Calculated properties

[r2SCAN+D3(BJ)] VZr2S3Se3 (R3): near-Fermi-level density of states (DOS, window half-width ≈ 0.2 eV) = 0.515 states/eV per atom, near-EF spin polarization = 88.69 %, largest local magnetic moment (spin contribution) = 1.374 μ_B